Simulation summary

Within r²SCAN, Y2NiGa in P4/mmm is found to have an Y 4d orbital occupancy per atom of 2.2, an yttrium 4d band centre (filled states only, Fermi level at zero) of -2.07 eV, a Ni 3d orbital occupancy per atom of 8.9, a nickel 3d band centre (filled states only, Fermi level at zero) of -1.80 eV, a Ga 4s orbital occupancy per atom of 1.2 and a gallium 4s band centre (filled states only, Fermi level at zero) of -6.35 eV.
Tc2Br3F3 in P2/c was studied in r²SCAN+rVV10, where its Tc 4d orbital occupancy per atom equals 5.2, its DOS-weighted average of E − E_VBM over occupied Tc 4d states equals -3.23 eV, its Br 4p orbital occupancy per atom equals 5.2, its DOS-weighted average of E − E_VBM over occupied Br 4p states equals -2.01 eV, its F 2p orbital occupancy per atom equals 5.5 and its DOS-weighted average of E − E_VBM over occupied F 2p states equals -5.02 eV.
Within r²SCAN, LiPb2RhO6 in No. 14 is found to have an O 2p orbital occupancy per atom of 4.9 and a DOS-weighted average of E − E_VBM over occupied O 2p states of -3.56 eV.
Within r²SCAN+U, Al2VF9 in No. 164 is found to have an Al 3p orbital occupancy per atom of 0.5, a DOS-weighted average of E − E_VBM over occupied Al 3p states of -6.49 eV, a V 3d orbital occupancy per atom of 2.9, a DOS-weighted average of E − E_VBM over occupied V 3d states of -2.40 eV, a F 2p orbital occupancy per atom of 5.7 and a DOS-weighted average of E − E_VBM over occupied F 2p states of -4.95 eV.
Within r²SCAN, NbPt8Ga2 in No. 12 is found to have a Nb 4d orbital occupancy per atom of 4.0, a niobium 4d band centre (filled states only, Fermi level at zero) of -3.48 eV, a Pt 5d orbital occupancy per atom of 9.0, a platinum 5d band centre (filled states only, Fermi level at zero) of -3.42 eV, a Ga 4s orbital occupancy per atom of 1.1 and a gallium 4s band centre (filled states only, Fermi level at zero) of -7.63 eV.
Within r²SCAN, L21 Ru2CrSn is found to have a Ru 4d orbital occupancy per atom of 7.5, a ruthenium 4d band centre (filled states only, Fermi level at zero) of -2.76 eV, a Cr 3d orbital occupancy per atom of 4.8, a chromium 3d band centre (filled states only, Fermi level at zero) of -2.36 eV, a Sn 5s orbital occupancy per atom of 1.2 and a tin 5s band centre (filled states only, Fermi level at zero) of -8.78 eV.
Within r²SCAN+rVV10, CsLiPbCl4 in No. 11 is found to have a Cs 5p orbital occupancy per atom of 6.0, a DOS-weighted average of E − E_VBM over occupied Cs 5p states of -6.38 eV, a Pb 6s orbital occupancy per atom of 2.0, a DOS-weighted average of E − E_VBM over occupied Pb 6s states of -5.78 eV, a Pb 6p orbital occupancy per atom of 1.2 and a Cl 3p orbital occupancy per atom of 5.6.
Within r²SCAN+rVV10, antiperovskite Sr3SnO in No. 221 is found to have a Sn 5s orbital occupancy per atom of 1.7, a tin 5s band centre (filled states only, Fermi level at zero) of -6.89 eV, a Sn 5p orbital occupancy per atom of 4.5, a tin 5p band centre (filled states only, Fermi level at zero) of -1.50 eV, an O 2p orbital occupancy per atom of 5.4 and an oxygen 2p band centre (filled states only, Fermi level at zero) of -4.50 eV.
LaYRh4 in No. 216 was studied in r²SCAN, where its Rh 4d orbital occupancy per atom equals 8.3 and its rhodium 4d band centre (filled states only, Fermi level at zero) equals -2.42 eV.
Bi2NiO6 in No. 136 was studied in r²SCAN+U, where its O 2p orbital occupancy per atom equals 5.0 and its DOS-weighted average of E − E_VBM over occupied O 2p states equals -2.38 eV.
Within r²SCAN, Sr2CePtO6 in C2/m is found to have a Ce 5d orbital occupancy per atom of 1.6, a DOS-weighted average of E − E_VBM over occupied Ce 5d states of -3.55 eV, a Ce 4f orbital occupancy per atom of 1.0, a DOS-weighted average of E − E_VBM over occupied Ce 4f states of -1.96 eV, a Pt 5d orbital occupancy per atom of 7.5 and a DOS-weighted average of E − E_VBM over occupied Pt 5d states of -3.62 eV.
B2SeS2 in No. 109 was studied in r²SCAN, where its B 2p orbital occupancy per atom equals 2.3, its Se 4p orbital occupancy per atom equals 4.3, its DOS-weighted average of E − E_VBM over occupied Se 4p states equals -2.49 eV, its S 3p orbital occupancy per atom equals 4.1 and its DOS-weighted average of E − E_VBM over occupied S 3p states equals -4.63 eV.